Task: estimate the LDA result for the (010) surface of Ti5V3C2N2 [Cm] (10.2 Å film) (remark: doubtful: differences from other cells or methods may come from unequal k-meshes, smearings or other settings).
Answer: highest spin moment of any atom 1.482 Bohr magnetons